Relaxed structures from a DFT study of Sn on Si's site near the interface of Si4O5N2 on Si(001)

They can include metastable forms and reference structures, such as a clean host or a free molecule. Learned potentials proposed many of the starting structures, and made any amorphous part.

A periodic cell (H6N22O54Si153Sn, charge -1, net moment 1 μB), relaxed in r2SCAN:
236
Lattice="11.5491 0 0 0 11.5491 0 -0.5436 -0.5228 28.8671" pbc="T T T"
O 10.622 4.442 0.17
O 10.916 7.383 0.221
O 3.295 11.347 0.338
O 0.376 11.373 0.345
Si 10.284 11.461 0.526
Si 2.145 3.497 0.61
O 5.162 6.057 0.616
Si 4.939 11.287 0.63
Si 4.566 7.562 0.662
Si 5.196 3.326 0.839
Si 9.252 3.909 0.79
Si 9.464 7.471 1.041
Si 2.258 7.584 1.017
Si 1.837 11.373 1.144
Si 9.522 1.798 1.884
O 5.537 8.107 1.856
Si 1.726 5.503 1.977
Si 9.524 9.609 1.981
Si 5.468 1.492 2.149
Si 5.434 5.27 2.072
Si 1.837 1.837 2.273
Si 5.512 9.697 2.302
Si 9.259 5.603 2.374
Si 1.802 9.426 2.376
Si 7.55 1.731 3.309
Si 11.341 1.867 3.44
Si 11.362 5.586 3.438
Si 7.588 9.684 3.416
Si 3.572 5.573 3.493
Si 7.287 5.678 3.526
Si 11.322 9.473 3.522
Si 3.687 1.73 3.66
Si 3.661 9.58 3.749
Si 7.46 3.674 4.766
Si 11.331 7.517 4.826
Si 7.437 7.671 4.775
Si 11.347 11.459 4.802
Si 7.546 -0.049 4.858
Si 3.673 3.707 4.92
Si 11.354 3.725 4.869
Si 3.662 7.522 4.878
Si 3.624 11.453 5.073
Si 9.457 -0.098 6.208
Si 1.722 3.696 6.245
Si 5.608 3.687 6.237
Si 9.392 3.715 6.175
Si 1.708 7.553 6.2
Si 5.582 7.587 6.227
Si 9.381 7.553 6.153
Si 1.648 -0.105 6.271
Si 5.627 11.428 6.256
Si 9.397 5.643 7.55
Si 9.422 9.491 7.528
Si 1.702 1.794 7.622
Si 5.594 1.778 7.61
Si 9.433 1.804 7.579
Si 1.724 5.641 7.585
Si 5.62 5.641 7.569
Si 1.688 9.487 7.553
Si 5.576 9.497 7.596
Si 3.652 1.759 8.936
Si 7.514 1.764 8.947
Si 3.672 5.641 8.928
Si 11.334 5.64 8.932
Si 3.614 9.508 8.903
Si 7.515 9.493 8.924
Si 11.335 9.493 8.917
Si 11.343 1.787 8.966
Si 7.512 5.639 8.956
Si -0.193 -0.154 10.321
Si 3.634 -0.157 10.304
Si 7.505 -0.155 10.325
Si -0.193 3.703 10.299
Si 3.664 3.684 10.268
Si 7.505 3.687 10.275
Si -0.191 7.592 10.28
Si 3.639 7.6 10.269
Si 7.515 7.586 10.289
Si 9.418 3.645 11.617
Si 1.753 3.659 11.64
Si 5.585 3.686 11.626
Si 9.447 7.606 11.635
Si 5.568 7.66 11.615
Si 1.741 -0.167 11.7
Si 5.549 -0.16 11.668
Si 9.437 -0.154 11.687
Si 1.728 7.558 11.664
Si 9.465 5.611 12.842
Si 5.528 5.691 12.845
Si 5.556 1.76 13.012
Si 1.741 5.583 12.967
Si 1.731 1.757 13.065
Si 9.427 1.762 13.054
Si 1.788 9.46 13.084
Si 5.605 9.521 13.114
Si 9.434 9.493 13.078
Si 7.503 5.77 14.044
Si -0.231 5.423 14.244
Si 3.689 5.662 14.302
Si -0.202 1.701 14.437
Si 7.469 1.721 14.382
Si 3.67 1.807 14.427
Si -0.166 9.41 14.4
Si 3.702 9.45 14.524
Si 7.545 9.618 14.519
Si 7.321 3.853 15.287
Si -0.137 7.347 15.518
Si 7.522 7.54 15.595
Si 3.608 3.795 15.739
Si -0.196 -0.245 15.805
Si 3.737 -0.106 15.802
Si -0.277 3.598 15.832
Si 3.735 7.46 15.863
Si 7.616 -0.021 16.055
Si 9.058 3.841 16.751
Si 5.615 4.439 16.797
Si 9.482 7.059 16.77
Si 1.686 6.838 16.891
Si 1.747 0.196 16.989
H 1.724 1.693 16.982
Si 5.776 6.79 16.955
Si 1.697 4.346 17.051
Si 5.576 -0.053 17.305
N 9.282 5.407 17.416
Si 9.674 -0.062 17.477
O 8.295 2.735 17.776
O 1.387 7.784 18.199
O 5.367 10.094 18.198
O 6.035 3.943 18.341
N 5.639 1.331 18.421
N 9.774 7.613 18.4
O 9.453 10.202 18.442
O 1.981 3.696 18.539
O 6.279 6.959 18.514
O 10.235 1.064 18.556
Si 6.889 2.584 18.601
Si 9.7 5.991 18.951
Si 1.846 -0.068 19.308
Si 9.384 8.909 19.408
O 11.127 5.429 19.471
O 3.432 8.634 19.541
Si 4.432 9.917 19.542
N 3.555 -0.13 19.596
Si 1.822 8.34 19.642
Si 4.528 1.298 19.787
N 1.045 1.465 19.928
Si 7.136 7.049 19.895
N 1.175 9.957 19.918
Si 1.915 3.021 20.02
N 7.799 8.652 20.01
Si 10.873 1.272 20.057
O 7.378 2.314 20.107
N 8.489 5.925 20.128
N 3.477 2.505 20.56
O 1.363 7.088 20.656
O 10.39 8.982 20.727
O 7.559 -0.306 20.785
Si 0.446 5.691 20.83
O 5.417 9.691 20.803
O 10.11 2.451 20.865
H 6.14 6.822 20.943
O 10.681 -0.056 20.962
O 1.317 4.274 20.962
Si 7.023 9.738 21.065
Si -0.039 10.114 21.123
Si 7.029 1.171 21.228
N 5.351 1.124 21.335
Si 9.024 5.656 21.742
N 10.758 5.876 22.048
H 2.883 0.513 22.074
Si 3.869 1.596 22.071
Si 9.219 2.671 22.232
O 8.605 4.159 22.18
O 7.961 1.653 22.45
O 0.778 10.104 22.527
O 8.115 6.719 22.554
O 7.337 9.286 22.599
Si 7.258 7.837 23.334
O 5.672 7.452 23.38
O 10.143 2.484 23.513
O 3.955 2.034 23.635
Si 10.978 6.148 23.754
H 1.11 4.566 23.863
Si 1.058 10.781 24.009
O -0.118 0.306 24.09
O 10.812 7.718 24.162
N 0.885 5.447 24.312
O 3.281 8.144 24.328
O 2.477 -0.03 24.364
H 7.134 4.367 24.423
O 9.634 5.517 24.447
Si 10.654 1.558 24.739
Si 4.747 7.551 24.706
Si 3.582 1.041 24.921
N 7.864 7.78 24.932
N 0.911 9.484 25.099
N 7.138 4.992 25.217
Si 8.421 6.117 25.349
O 4.916 0.248 25.404
O 4.637 6.075 25.405
Si 10.941 8.775 25.399
Si 2.235 8.519 25.535
O 9.804 9.915 25.474
O 9.386 0.939 25.587
O 0.097 2.453 25.595
N 5.42 8.661 25.84
Si 1.363 5.563 25.985
Si 7.104 8.885 26.045
N 7.312 10.615 26.025
O 3.111 1.965 26.151
Si 5.759 5.189 26.209
O 1.872 7.091 26.184
Si 8.955 11.072 26.249
O 2.51 4.492 26.402
O 2.986 9.408 26.649
Si 5.942 -0.047 26.651
N 5.129 3.723 26.841
O 10.939 8.026 26.823
Si 3.423 3.313 27.031
N 0.039 5.37 27.015
N 8.928 6.223 26.965
Sn 10.785 3.447 27.178
Si 4.476 9.133 27.184
O 6.474 1.341 27.294
O 6.333 6.084 27.451
Si 10.523 6.588 27.482
O 7.498 8.437 27.563
O 9.227 -0.46 27.856
N 5.111 10.575 27.893
Si 6.132 2.799 27.959
Si 7.67 6.85 27.964
O 4.382 7.921 28.235
O 0.673 2.562 28.251
O 7.553 3.415 28.463
H 1.227 7.351 28.525
N 3.191 3.013 28.744

A periodic cell (H6N22O54Si153Sn), relaxed in r2SCAN:
236
Lattice="11.5491 0 0 0 11.5491 0 -0.5436 -0.5228 28.8671" pbc="T T T"
O 10.914 7.374 0.207
O 3.302 11.329 0.338
O 0.389 11.363 0.344
Si 10.295 11.437 0.52
O 5.166 6.038 0.601
Si 4.946 11.268 0.639
Si 2.233 3.432 0.722
Si 9.221 3.86 0.734
Si 4.57 7.543 0.655
Si 5.222 3.306 0.844
Si 9.46 7.461 1.039
Si 2.269 7.555 1.03
Si 1.848 11.338 1.148
O 5.566 8.092 1.823
Si 9.54 1.776 1.872
Si 1.758 5.475 2.005
Si 9.531 9.594 1.984
Si 5.46 5.258 2.059
Si 5.487 1.471 2.152
Si 1.876 1.77 2.338
Si 9.299 5.563 2.329
Si 5.526 9.674 2.3
Si 1.81 9.397 2.385
Si 7.57 1.715 3.309
Si 11.353 1.851 3.448
Si 11.379 5.554 3.441
Si 7.598 9.665 3.418
Si 3.612 5.546 3.503
Si 7.326 5.646 3.499
Si 11.329 9.452 3.524
Si 3.734 1.696 3.699
Si 3.678 9.551 3.749
Si 7.477 3.656 4.764
Si 11.341 7.495 4.824
Si 7.463 7.641 4.76
Si 11.357 11.437 4.805
Si 7.565 -0.068 4.859
Si 3.694 3.685 4.935
Si 11.366 3.704 4.881
Si 3.679 7.498 4.881
Si 3.652 11.412 5.092
Si 5.63 3.671 6.244
Si 9.402 3.699 6.182
Si 1.719 7.531 6.198
Si 9.394 7.532 6.154
Si 5.606 7.561 6.219
Si 9.471 11.435 6.213
Si 1.736 3.68 6.251
Si 1.663 11.426 6.271
Si 5.654 11.405 6.267
Si 9.434 9.473 7.529
Si 1.714 1.776 7.623
Si 5.61 1.761 7.614
Si 9.444 1.788 7.584
Si 1.734 5.625 7.589
Si 5.636 5.625 7.574
Si 9.407 5.628 7.555
Si 1.698 9.468 7.551
Si 5.599 9.471 7.595
Si 3.665 1.748 8.936
Si 3.684 5.629 8.929
Si 11.344 5.627 8.935
Si 3.628 9.492 8.896
Si 7.53 9.477 8.93
Si 11.347 9.479 8.918
Si 7.525 1.752 8.954
Si 11.354 1.775 8.968
Si 7.524 5.627 8.962
Si -0.185 -0.166 10.32
Si 3.644 -0.171 10.299
Si 7.513 -0.167 10.328
Si -0.184 3.691 10.301
Si 3.672 3.673 10.269
Si 7.513 3.675 10.28
Si -0.183 7.58 10.282
Si 3.648 7.589 10.268
Si 7.525 7.573 10.296
Si 9.426 3.638 11.619
Si 1.76 3.652 11.641
Si 5.589 3.679 11.629
Si 9.456 7.598 11.638
Si 5.574 7.654 11.616
Si 1.75 -0.175 11.697
Si 5.555 -0.168 11.667
Si 9.445 -0.162 11.687
Si 1.736 7.551 11.663
Si 9.47 5.605 12.844
Si 5.53 5.686 12.847
Si 5.557 1.754 13.013
Si 1.745 5.578 12.966
Si 1.735 1.75 13.064
Si 9.431 1.755 13.055
Si 1.794 9.454 13.081
Si 5.607 9.516 13.114
Si 9.439 9.488 13.078
Si 7.506 5.768 14.043
Si -0.226 5.422 14.246
Si 3.688 5.662 14.305
Si -0.198 1.7 14.437
Si 7.47 1.72 14.38
Si 3.67 1.805 14.429
Si -0.161 9.408 14.396
Si 3.704 9.45 14.525
Si 7.546 9.617 14.516
Si 7.319 3.853 15.286
Si -0.136 7.349 15.516
Si 7.518 7.541 15.591
Si 3.604 3.796 15.74
Si -0.195 -0.248 15.8
Si 3.734 -0.107 15.805
Si -0.277 3.599 15.834
Si 3.73 7.463 15.864
Si 7.612 -0.02 16.051
Si 9.056 3.846 16.75
Si 5.61 4.441 16.793
Si 9.478 7.067 16.764
Si 1.681 6.851 16.899
Si 1.742 0.195 16.992
H 1.722 1.693 16.99
Si 5.77 6.792 16.95
Si 1.693 4.356 17.05
Si 5.572 -0.05 17.305
N 9.278 5.415 17.413
Si 9.669 -0.057 17.462
O 8.291 2.745 17.779
O 1.374 7.802 18.206
O 5.36 10.103 18.207
O 6.028 3.951 18.341
N 5.633 1.338 18.421
N 9.767 7.625 18.398
O 9.447 10.22 18.445
O 10.236 1.084 18.527
O 1.972 3.713 18.544
O 6.267 6.962 18.512
Si 6.883 2.594 18.597
Si 9.694 6.002 18.943
Si 1.835 -0.055 19.314
Si 9.372 8.922 19.403
O 11.12 5.438 19.468
O 3.415 8.651 19.549
Si 4.42 9.929 19.547
N 3.545 -0.117 19.602
Si 1.806 8.358 19.649
Si 4.519 1.309 19.782
N 1.035 1.482 19.93
Si 7.126 7.057 19.887
N 1.164 9.976 19.949
Si 10.86 1.299 20.028
Si 1.909 3.035 20.019
N 7.787 8.659 20.006
O 7.37 2.322 20.106
N 8.484 5.936 20.125
N 3.471 2.52 20.56
O 1.352 7.103 20.664
O 10.368 9.006 20.733
O 7.547 -0.302 20.784
O 10.098 2.483 20.838
Si 0.442 5.703 20.818
O 5.403 9.697 20.811
O 10.639 -0.022 20.935
H 6.143 6.827 20.946
O 1.316 4.29 20.97
Si 7.01 9.743 21.059
Si -0.078 10.154 21.121
Si 7.014 1.175 21.219
N 5.339 1.132 21.334
Si 9.021 5.664 21.73
N 10.756 5.883 22.044
H 2.867 0.537 22.081
Si 3.862 1.612 22.065
Si 9.199 2.68 22.197
O 8.599 4.173 22.187
O 7.949 1.661 22.44
O 8.126 6.717 22.572
O 7.329 9.289 22.597
O 0.684 10.214 22.558
Si 7.256 7.841 23.326
O 5.673 7.442 23.379
O 10.123 2.464 23.482
O 3.954 2.051 23.636
H 1.309 4.776 23.736
Si 10.976 6.173 23.738
Si 1.036 10.838 24.037
O 10.791 7.743 24.145
O -0.084 0.402 24.279
N 0.908 5.511 24.305
O 3.278 8.152 24.313
O 2.479 -0.016 24.358
H 7.116 4.405 24.374
O 9.666 5.521 24.473
Si 4.739 7.542 24.695
Si 10.511 1.587 24.766
Si 3.578 1.058 24.913
N 7.861 7.781 24.93
N 0.904 9.505 25.087
N 7.142 4.985 25.202
Si 8.42 6.123 25.333
O 4.897 0.262 25.421
O 4.619 6.055 25.384
Si 10.928 8.808 25.369
O 9.796 9.954 25.438
Si 2.247 8.572 25.517
O 9.258 0.96 25.598
O -0.216 2.593 25.693
N 5.405 8.637 25.843
Si 1.417 5.642 25.952
Si 7.085 8.864 26.048
N 7.285 10.59 26.031
O 3.063 1.987 26.134
Si 5.756 5.181 26.186
O 1.917 7.148 26.21
Si 8.915 11.059 26.251
O 2.454 4.483 26.44
O 2.995 9.467 26.621
Si 5.926 -0.063 26.655
N 5.115 3.713 26.817
O 10.919 8.067 26.802
Si 3.425 3.31 27.035
N 0.074 5.472 26.986
N 8.922 6.218 26.956
Si 4.464 9.13 27.182
O 6.473 1.325 27.284
Sn -0.39 3.572 27.322
O 6.325 6.068 27.434
Si 10.492 6.648 27.465
O 7.486 8.418 27.566
O 9.239 -0.477 27.846
Si 6.105 2.776 27.937
N 5.115 10.558 27.901
Si 7.656 6.831 27.964
O 4.333 7.907 28.215
O 0.718 2.413 28.386
O 7.511 3.41 28.436
H 1.23 7.316 28.541
N 3.211 2.997 28.747
O 9.967 3.838 28.788

A periodic cell (H6N22O54Si153Sn, charge -1, net moment 1 μB), relaxed in r2SCAN:
236
Lattice="11.5491 0 0 0 11.5491 0 -0.5436 -0.5228 28.8671" pbc="T T T"
O 10.888 7.386 0.169
Si 9.306 3.433 0.286
O 3.276 11.348 0.304
O 0.376 11.389 0.278
Si 10.278 11.428 0.517
O 5.108 6.034 0.577
Si 4.555 7.554 0.644
Si 4.922 11.264 0.614
Si 2.125 3.645 0.714
Si 5.116 3.281 0.792
O 9.935 4.722 1.039
Si 2.26 7.628 1.018
Si 9.461 7.58 1.028
Si 1.821 11.381 1.107
O 5.552 8.086 1.817
Si 9.445 1.701 1.871
Si 5.467 5.23 2.005
Si 9.549 9.658 1.992
Si 5.429 1.469 2.123
Si 1.797 5.598 2.093
Si 1.77 1.859 2.22
Si 9.518 5.709 2.311
Si 5.529 9.676 2.273
Si 1.807 9.461 2.383
Si 7.506 1.691 3.296
Si 11.292 1.892 3.407
Si 7.434 5.561 3.356
Si 7.603 9.661 3.395
Si 3.683 5.588 3.522
Si 11.338 9.497 3.537
Si 3.646 1.755 3.617
Si 11.464 5.66 3.565
Si 3.687 9.59 3.732
Si 7.481 3.643 4.733
Si 7.524 7.587 4.675
Si 11.353 -0.06 4.8
Si 7.545 -0.08 4.85
Si 3.686 3.705 4.92
Si 11.368 3.727 4.88
Si 3.711 7.544 4.886
Si 11.389 7.585 4.903
Si 3.624 -0.077 5.044
Si 9.461 -0.094 6.201
Si 5.634 3.684 6.219
Si 9.398 3.711 6.17
Si 9.404 7.549 6.157
Si 1.774 7.576 6.238
Si 5.665 7.561 6.175
Si 5.628 11.431 6.24
Si 1.662 -0.096 6.266
Si 1.74 3.696 6.25
Si 9.417 5.639 7.546
Si 9.437 9.495 7.522
Si 1.729 1.796 7.625
Si 5.62 1.779 7.599
Si 9.448 1.804 7.576
Si 1.744 5.643 7.59
Si 5.641 5.636 7.551
Si 1.725 9.508 7.571
Si 5.618 9.482 7.556
Si 3.682 1.761 8.934
Si 7.532 1.767 8.948
Si 3.698 5.643 8.927
Si 7.529 5.64 8.95
Si 11.352 5.639 8.934
Si 3.663 9.504 8.896
Si 7.535 9.504 8.92
Si 11.356 9.495 8.914
Si 11.362 1.786 8.962
Si -0.176 -0.151 10.321
Si 3.671 -0.159 10.301
Si 7.523 -0.15 10.33
Si -0.171 3.701 10.3
Si 3.688 3.685 10.27
Si 7.521 3.69 10.276
Si -0.175 7.594 10.281
Si 3.658 7.6 10.272
Si 7.53 7.591 10.284
Si 9.436 3.647 11.617
Si 1.773 3.659 11.64
Si 5.603 3.688 11.631
Si 9.461 7.613 11.633
Si 5.587 7.663 11.617
Si 1.766 -0.168 11.691
Si 5.572 -0.155 11.676
Si 9.456 -0.15 11.69
Si 1.745 7.563 11.664
Si 9.481 5.616 12.84
Si 5.543 5.694 12.849
Si 5.571 1.764 13.021
Si 1.757 5.587 12.966
Si 1.752 1.755 13.065
Si 9.443 1.764 13.06
Si 1.802 9.466 13.085
Si 5.621 9.525 13.119
Si 9.449 9.498 13.083
Si 7.519 5.769 14.048
Si -0.214 5.432 14.248
Si 3.701 5.666 14.309
Si -0.183 1.705 14.442
Si 7.484 1.723 14.39
Si 3.685 1.81 14.437
Si -0.152 9.421 14.411
Si 3.714 9.456 14.53
Si 7.56 9.623 14.528
Si 7.33 3.854 15.294
Si -0.125 7.356 15.524
Si 7.529 7.541 15.595
Si 3.621 3.799 15.75
Si -0.187 -0.232 15.822
Si 3.749 -0.102 15.815
Si -0.26 3.606 15.834
Si 3.739 7.466 15.868
Si 7.63 -0.018 16.067
Si 9.071 3.843 16.75
Si 5.629 4.438 16.81
Si 9.486 7.066 16.767
Si 1.693 6.846 16.902
Si 5.78 6.789 16.949
Si 1.759 0.195 17.008
H 1.737 1.693 17.021
Si 1.708 4.354 17.059
Si 5.59 -0.05 17.316
N 9.285 5.412 17.412
Si 9.682 -0.041 17.5
O 8.313 2.746 17.792
O 1.388 7.796 18.213
O 5.373 10.1 18.216
N 5.66 1.331 18.444
O 6.05 3.943 18.359
N 9.767 7.616 18.407
O 6.273 6.975 18.512
O 9.469 10.217 18.464
O 10.227 1.088 18.595
Si 6.911 2.588 18.62
O 1.984 3.698 18.552
Si 9.693 5.992 18.945
Si 1.852 -0.064 19.33
Si 9.384 8.914 19.413
O 11.12 5.425 19.466
N 3.564 -0.121 19.619
O 3.43 8.642 19.562
Si 4.434 9.923 19.554
Si 1.82 8.345 19.658
Si 4.545 1.304 19.801
Si 7.129 7.054 19.888
N 1.05 1.467 19.956
Si 1.919 3.023 20.03
N 7.799 8.655 20.02
N 1.181 9.962 19.96
Si 10.878 1.283 20.089
O 7.413 2.309 20.126
N 8.473 5.914 20.12
N 3.483 2.51 20.574
O 1.353 7.087 20.668
O 10.385 8.979 20.738
O 7.567 -0.308 20.822
Si 0.437 5.689 20.821
O 5.417 9.698 20.82
H 6.135 6.827 20.938
O 10.661 -0.054 20.971
O 10.161 2.454 20.961
O 1.315 4.278 20.972
Si 7.022 9.737 21.077
Si -0.059 10.121 21.137
Si 7.055 1.179 21.254
N 5.372 1.15 21.358
Si 9 5.638 21.728
N 10.733 5.863 22.03
H 2.911 0.499 22.087
Si 3.876 1.6 22.077
O 8.604 4.149 22.213
Si 9.25 2.673 22.312
O 7.996 1.643 22.485
O 8.088 6.691 22.556
O 7.321 9.266 22.612
O 0.705 10.152 22.571
Si 7.23 7.812 23.327
O 5.639 7.431 23.371
O 3.924 2.042 23.648
O 10.139 2.539 23.641
Si 10.931 6.173 23.719
H 1.091 4.625 23.828
Si 1.014 10.802 24.047
O 10.768 7.758 24.061
O -0.099 0.385 24.221
N 0.838 5.485 24.302
O 3.225 8.12 24.324
O 2.462 -0.057 24.366
H 7.055 4.388 24.361
O 9.62 5.543 24.465
Si 4.701 7.537 24.686
Si 3.554 1.024 24.906
Si 10.608 1.595 24.878
N 7.829 7.752 24.931
N 0.864 9.477 25.112
N 7.085 4.971 25.186
Si 8.372 6.089 25.345
Si 10.886 8.76 25.341
O 4.885 0.236 25.388
O 4.577 6.059 25.387
O 9.766 9.91 25.45
Si 2.188 8.509 25.534
O 9.321 0.923 25.619
O 0.02 2.455 25.823
N 5.377 8.645 25.816
Si 1.29 5.575 25.968
Si 7.062 8.854 26.034
N 7.275 10.581 26.011
O 3.046 1.933 26.147
Si 5.711 5.179 26.179
O 1.824 7.082 26.204
Si 8.912 11.043 26.255
O 2.387 4.436 26.384
Si 5.911 -0.081 26.627
O 2.948 9.395 26.641
O 10.863 7.925 26.714
N 5.053 3.708 26.779
Si 3.377 3.301 26.988
N -0.018 5.311 27.028
N 8.846 6.153 26.977
O 6.439 1.318 27.249
Si 4.442 9.117 27.164
O 6.273 6.052 27.438
Si 10.439 6.531 27.445
Sn -0.061 3.321 27.597
O 7.44 8.398 27.553
Si 6.016 2.757 27.897
N 5.082 10.555 27.871
O 9.177 10.988 27.859
O 9.743 2.51 27.956
Si 7.608 6.815 27.973
O 4.355 7.897 28.204
O 7.379 3.429 28.45
H 1.187 7.326 28.531
N 3.087 3.008 28.693

A periodic cell (H6N22O54Si153Sn, charge -1, net moment 1 μB), relaxed in r2SCAN:
236
Lattice="11.5491 0 0 0 11.5491 0 -0.5436 -0.5228 28.8671" pbc="T T T"
Si 9.353 3.535 0.209
O 10.87 7.426 0.196
O 3.31 11.343 0.313
O 0.43 11.374 0.276
Si 10.339 11.435 0.484
O 5.136 6.034 0.6
Si 4.95 11.262 0.619
Si 2.161 3.545 0.749
Si 4.567 7.549 0.664
Si 5.161 3.297 0.807
Si 2.275 7.601 1.043
O 9.794 4.806 1.08
Si 9.445 7.626 1.058
Si 1.863 11.379 1.127
Si 9.576 1.738 1.79
O 5.581 8.093 1.819
Si 5.489 5.24 2.034
Si 9.563 9.706 1.992
Si 5.488 1.474 2.118
Si 1.821 5.55 2.079
Si 1.893 1.819 2.307
Si 5.548 9.681 2.281
Si 9.494 5.784 2.389
Si 1.831 9.451 2.385
Si 7.588 1.744 3.236
Si 11.374 1.905 3.406
Si 7.422 5.608 3.413
Si 7.622 9.691 3.398
Si 3.689 5.579 3.533
Si 11.36 9.509 3.533
Si -0.055 5.668 3.559
Si 3.747 1.72 3.678
Si 3.709 9.581 3.742
Si 7.513 3.661 4.737
Si 7.535 7.63 4.706
Si 11.378 -0.051 4.798
Si 7.597 -0.032 4.824
Si 3.724 3.699 4.936
Si 11.393 3.739 4.88
Si 3.733 7.536 4.893
Si 11.405 7.593 4.899
Si 3.68 11.444 5.082
Si 5.688 -0.107 6.248
Si 9.491 -0.082 6.201
Si 5.668 3.692 6.231
Si 9.426 3.719 6.173
Si 1.79 7.584 6.237
Si 5.677 7.578 6.195
Si 9.426 7.563 6.165
Si 1.691 -0.087 6.265
Si 1.765 3.701 6.251
Si 9.435 5.648 7.548
Si 9.455 9.507 7.527
Si 1.745 1.803 7.627
Si 5.642 1.787 7.607
Si 9.466 1.813 7.579
Si 1.762 5.65 7.588
Si 5.666 5.645 7.558
Si 1.742 9.516 7.571
Si 5.649 9.496 7.569
Si 3.697 1.769 8.935
Si 11.37 5.644 8.933
Si 3.715 5.65 8.925
Si 3.68 9.52 8.895
Si 7.559 9.508 8.932
Si 11.373 9.504 8.916
Si 7.551 1.774 8.954
Si 11.377 1.793 8.964
Si 7.549 5.647 8.955
Si -0.166 -0.145 10.323
Si 3.679 -0.149 10.304
Si 7.535 -0.144 10.335
Si -0.161 3.708 10.301
Si 3.698 3.693 10.27
Si 7.533 3.697 10.28
Si -0.164 7.6 10.278
Si 3.672 7.609 10.266
Si 7.545 7.594 10.291
Si 1.782 3.664 11.64
Si 5.61 3.695 11.632
Si 9.446 3.652 11.619
Si 9.474 7.616 11.634
Si 5.596 7.668 11.616
Si 1.773 -0.162 11.692
Si 5.579 -0.149 11.677
Si 9.466 -0.145 11.693
Si 1.757 7.568 11.655
Si 9.486 5.62 12.842
Si 5.545 5.7 12.85
Si 5.571 1.77 13.019
Si 1.76 5.594 12.962
Si 1.753 1.761 13.064
Si 9.445 1.77 13.06
Si 1.806 9.468 13.077
Si 5.622 9.529 13.117
Si 9.452 9.501 13.081
Si 7.521 5.774 14.047
Si -0.212 5.435 14.247
Si 3.699 5.672 14.307
Si -0.184 1.709 14.441
Si 7.482 1.728 14.387
Si 3.684 1.814 14.435
Si -0.148 9.418 14.4
Si 3.712 9.458 14.525
Si 7.559 9.624 14.523
Si 7.325 3.859 15.292
Si -0.13 7.358 15.524
Si 7.524 7.545 15.595
Si 3.611 3.804 15.745
Si -0.195 -0.239 15.806
Si 3.737 -0.102 15.809
Si -0.268 3.608 15.835
Si 3.731 7.472 15.868
Si 7.614 -0.018 16.057
Si 9.061 3.845 16.753
Si 5.618 4.444 16.8
Si 9.48 7.07 16.766
Si 5.77 6.793 16.944
Si 1.684 6.851 16.904
Si 1.744 0.194 16.999
H 1.722 1.692 17.017
Si 1.698 4.361 17.054
Si 5.572 -0.052 17.311
N 9.278 5.415 17.414
Si 9.665 -0.055 17.469
O 8.296 2.75 17.795
O 1.369 7.791 18.22
O 5.356 10.101 18.218
N 5.634 1.333 18.434
O 6.031 3.947 18.351
N 9.757 7.621 18.407
O 10.226 1.08 18.548
O 6.257 6.97 18.511
O 9.441 10.219 18.455
Si 6.886 2.59 18.608
O 1.971 3.711 18.55
Si 9.682 5.998 18.946
Si 1.83 -0.063 19.32
Si 9.361 8.919 19.408
O 11.105 5.432 19.477
N 3.54 -0.122 19.613
O 3.406 8.644 19.565
Si 4.412 9.923 19.553
Si 1.796 8.347 19.663
Si 4.517 1.304 19.79
N 1.029 1.475 19.939
Si 7.112 7.052 19.884
Si 10.856 1.291 20.045
Si 1.9 3.029 20.023
N 7.777 8.653 20.016
N 1.157 9.967 19.961
O 7.373 2.306 20.117
N 8.462 5.922 20.121
N 3.461 2.512 20.568
O 1.329 7.094 20.681
O 10.355 8.997 20.739
O 7.538 -0.317 20.811
Si 0.42 5.69 20.833
O 5.391 9.689 20.821
O 10.103 2.471 20.87
H 6.124 6.823 20.939
O 10.636 -0.032 20.952
O 1.298 4.278 20.975
Si 6.996 9.728 21.074
Si -0.089 10.14 21.13
Si 7.013 1.166 21.236
N 5.335 1.134 21.348
Si 8.986 5.639 21.726
N 10.717 5.852 22.047
H 2.864 0.511 22.077
Si 3.846 1.598 22.07
Si 9.203 2.665 22.228
O 8.574 4.148 22.192
O 7.955 1.641 22.458
O 8.078 6.685 22.567
O 7.299 9.258 22.611
O 0.661 10.179 22.572
Si 7.213 7.805 23.33
O 5.625 7.415 23.378
O 10.129 2.473 23.518
O 3.908 2.035 23.641
Si 10.914 6.13 23.744
H 1.069 4.569 23.856
O 10.757 7.711 24.11
Si 1.012 10.798 24.052
O -0.081 0.391 24.284
N 0.803 5.42 24.336
O 3.206 8.087 24.334
O 2.464 -0.071 24.355
H 7.044 4.391 24.377
O 9.592 5.505 24.484
Si 4.686 7.518 24.693
Si 10.543 1.59 24.803
Si 3.54 1.024 24.907
N 7.814 7.744 24.937
N 0.858 9.463 25.099
N 7.08 4.952 25.218
Si 10.876 8.769 25.341
O 4.872 0.227 25.381
O 4.573 6.046 25.4
Si 8.354 6.088 25.361
O 9.757 9.928 25.391
Si 2.165 8.478 25.54
O 9.259 0.941 25.59
O -0.194 2.568 25.766
N 5.359 8.634 25.818
Si 1.261 5.529 26.003
Si 7.042 8.84 26.04
N 7.265 10.563 26.012
O 3.018 1.927 26.142
Si 5.693 5.158 26.199
O 1.761 7.06 26.201
Si 8.899 11.036 26.223
O 2.392 4.448 26.417
Si 5.891 -0.104 26.619
O 2.925 9.359 26.652
N 5.028 3.685 26.779
O 10.827 8.013 26.761
Si 3.334 3.281 27.019
N 8.845 6.168 26.994
N -0.067 5.346 27.058
O 6.42 1.289 27.244
Si 4.423 9.097 27.171
Sn 10.677 3.474 27.371
O 6.271 6.031 27.456
Si 10.431 6.607 27.47
O 7.423 8.392 27.56
O 9.239 11.032 27.817
Si 6.014 2.74 27.868
N 5.077 10.533 27.864
Si 7.592 6.814 27.996
O 4.356 7.879 28.21
O 7.447 3.389 28.274
O 0.48 2.673 28.547
H 1.209 7.298 28.55
N 3.127 2.996 28.731
